[a mean-field microkinetic model on rev-vdW-DF2 (worse than guessing on published processes)] thermal ALD of Ir on Ir(211) from IrF6, then H2O, doses: 10 Pa for 2 s then 100 Pa for 10 s, with 5 s purges (remark: this model missed its lab check; every site acts as a step edge in the model; saturation is unsure, as dense layers rebuild the surface; etching, with solid IrO2 favoured; that may be false, as this functional puts deposition too far uphill): net Ir gain per ALD cycle at a substrate temperature of 200 °C = -0.30 atoms/nm², net Ir gain per ALD cycle at a substrate temperature of 300 °C = -2200 atoms/nm²
[rev-vdW-DF2 with spin-orbit coupling] α-In2Se3/α-In2Se3 bilayer (top layer fourfold side up, bottom layer fourfold side down, stacking AbBcA BaCcB), sites lettered from the bottom, anions in capitals, doped by two symmetric gates, carriers at 300 K, atoms held fixed (remark: not checked against measurements; rough if the carriers fill a light pocket): Fermi level position with respect to the VBM for 3×10¹³ holes/cm² = 34 meV, Fermi level position with respect to the VBM for 1×10¹³ holes/cm² = 61 meV, Fermi level position with respect to the VBM for 0.3×10¹³ holes/cm² = 90 meV, Fermi level (CBM set to zero) when doped with 0.3×10¹³ electrons per square centimetre = 70 meV, Fermi level (CBM set to zero) when doped with 1×10¹³ electrons per square centimetre = 149 meV, Fermi level (CBM set to zero) when doped with 3×10¹³ electrons per square centimetre = 377 meV
[HSE06] H interstitial in amorphous In-Zn-O (In:Zn = 1:2), 156-atom sample no. 1, Fermi level at the conduction band minimum, against ½H2 (remark: a learned potential made the glass; not checked against measurements): lowest defect formation energy over all sites, charge state +1 = -1.12 eV, formation energy at the most stable site in charge state -1 (hydride only at charge -1) = 0.96 eV
[optB88-vdW//rev-vdW-DF2] an adlayer of CH3O on Co/Si-terminated CoSi(100), 1.17 nm² cell (remark: not checked against measurements): integral formation energy per adsorbate at 0.9 nm⁻² coverage, vs. CH4(g), H2O(g) and H2(g) = 0.03 eV, integral formation energy per adsorbate at 2.6 nm⁻² coverage, vs. CH4(g), H2O(g) and H2(g) = 0.03 eV, integral formation energy per adsorbate at 5.1 nm⁻² coverage, vs. CH4(g), H2O(g) and H2(g) = 0.08 eV, integral formation energy per adsorbate at 6.0 nm⁻² coverage, vs. CH4(g), H2O(g) and H2(g) = 0.18 eV
[r2SCAN+rVV10//rev-vdW-DF2] adsorbed H atom on the mixed Al–Sc termination of Al3Sc(111) in the presence of preadsorbed N (13.8 atoms nm⁻²), 1.16 nm² cell (remark: the same calculation in rev-vdW-DF2 missed its lab check on clean surfaces; the surface itself rearranges; the layer rearranges into a lower form than its reference; the layer is metastable): formation energy referenced to gas-phase H2 = -0.99 eV, shift in adsorption energy vs. the clean surface (positive if weaker) = -0.49 eV
[DD-RSH-CAM] zinc-blende ZnSe in F-43m, Ag on Zn's site (remark: less sure for a partly filled d or f shell; this method missed its lab check): (0/1-) defect level above the top of the valence band = 0.69 eV, (0/1-) defect level below the bottom of the conduction band = 2.39 eV; vs lab value: ZnSe (F-43m): defect level above the valence band 431 meV (for Ag, acceptor), defect level above the valence band 431 meV, or 0.431 eV (for Ag, acceptor, approximate value, photoluminescence)
[ωB97M-V/SMD//B3LYP-D4] H3PO4 attack on Si(OH)F2-OH in water with cleavage of the Si-O bond, 3 further explicit waters, etchant at 1 mol/L, associative path (remark: this method missed its lab check; the change with temperature is unreliable): overall free-energy barrier ΔG‡ (80 °C, largest climb from the reactants or any earlier minimum) = 45.3 kJ/mol, log₁₀(k_TST/s⁻¹) per bond (80 °C, [etchant] = 1 M) = 6.2, overall free-energy barrier ΔG‡ (160 °C, largest climb from the reactants or any earlier minimum) = 62.1 kJ/mol, log₁₀(k_TST/s⁻¹) per bond (160 °C, [etchant] = 1 M) = 5.5
[optB86b-vdW on r2SCAN geometries] cubic CoSi2 in Fm-3m, No. 225, tungsten diffusion by exchange with a vacancy, on Co's site, paired with a vacancy of Co (remark: the same calculation in r2SCAN missed its lab check; an upper bound; a lower path may be missing): activation energy for diffusion with a frozen-in vacancy concentration = 1.49 eV
[RPBE-D3//r2SCAN+rVV10] atomic H adsorbed on a free monolayer of MoSe2, coverage 0.66 per nm² (remark: not checked against measurements): E_ad (negative values indicate attraction to the surface) = -0.97 eV, adsorption energy relative to ½ H2 = 1.32 eV
[ωB97M-V//ωB97X-D3(BJ)] gas-phase dissociation P(OEt)⁺ → P + OEt⁺ (rearranged) (remark: not checked against measurements): fragmentation energy at 0 K = 1.98 eV
[harmonic transition-state theory on rev-vdW-DF2] the reaction CH2CCHC* → CHCCHC* + H* on Rh(111) (remark: this method missed its lab check on barriers): decadic logarithm of the forward rate coefficient in s⁻¹ at 200 °C = 6.7, decadic logarithm of the forward rate coefficient in s⁻¹ at 300 °C = 7.8, decadic logarithm of the forward rate coefficient in s⁻¹ at 400 °C = 8.7, log10 of the backward rate constant in site⁻¹ s⁻¹ at 300 °C and unit coverages = 6.7
[HSE06-D3(BJ)//r2SCAN+rVV10] (111) surface of silicon with every outermost atom terminated by a single hydrogen atom, etch step (*Si)3SiH + I(g) → (*Si)3Si• + HI(g) (I• taking H), 1.15 nm² cell (remark: not checked against measurements; the product is barely a minimum): energy required to desorb the volatile reaction product = 0.30 eV
[RPBE] Ag, substitutional silicon (remark: the same calculation in PBEsol missed its lab check): isotropic elastic dipole (positive for lattice expansion) = -2.1 eV
[rev-vdW-DF2 on r2SCAN+rVV10 geometries] single Fe adatom on freestanding graphene with a four-atom hole (one C and its three neighbours) passivated by one H per rim atom (6 rim atoms) (remark: not checked against measurements): energy barrier for passing through the monolayer from the landing site = 0.75 eV
[DD-RSH-CAM] 3R-MoS2, chromium on the molybdenum site: nearest-neighbor Cr-S distance (charge state 0) = 2.36 Å, Cr off-site displacement, q = 0 = 0.00 Å, nearest-neighbor Cr-S distance (charge state -1) = 2.35 Å, Cr off-site displacement, q = -1 = 0.11 Å, nearest-neighbor Cr-S distance (charge state -2) = 2.35 Å, Cr off-site displacement, q = -2 = 0.12 Å
[r2SCAN] cubic GaAs in F-43m, No. 216, As PKA, bonded to 4 Ga, 144-atom cell at 0 K, kicked about 3° off [110], 33° from pointing at a bonded neighbour, on a line that passes 0.2 Å from the As atom 4.0 Å ahead, one trajectory after a recoil of 27.1 eV (remark: not checked against measurements): excess energy of the relaxed damaged cell over the undamaged cell = 8.78 eV